tetragonal perovskite VPbO3 (double counting: following, bands: r2scan, kelvin: 600, wavelength: 633) was studied in r²SCAN+DMFT at 600 K with no U on the anions, where its DMFT reflectance at 633 nm equals 19 %, its α_DMFT(λ = 633 nm) equals 3.3 per μm, its photon energy at which an insulator's DMFT absorption coefficient reaches 5 μm⁻¹ equals 3.4 eV and its DMFT solar absorptance of an insulating film 200 nm thick equals 40 %.
Within r²SCAN+DMFT at 600 K with no U on the anions, gadolinium nickelate (GdNiO3) (Pnma) (double counting: following, bands: r2scan, kelvin: 600, wavelength: 633) is found to have a DMFT reflectance at 633 nm of 25 %, an α_DMFT(λ = 633 nm) of 23.0 per μm, a photon energy at which an insulator's DMFT absorption coefficient reaches 5 μm⁻¹ of 0.5 eV and a solar absorptance αs of a 200 nm thick film (DMFT) of 97 %.
Ni3GeO6 (R-3) (double counting: following, bands: r2scan, kelvin: 600, wavelength: 633) was studied in r²SCAN+DMFT at 600 K with no U on the anions, where its DMFT reflectance at 633 nm equals 26 %, its α_DMFT(λ = 633 nm) equals 24.5 per μm, its photon energy at which an insulator's DMFT absorption coefficient reaches 5 μm⁻¹ equals 1.1 eV and its solar absorptance αs of a 200 nm thick film (DMFT) equals 80 %.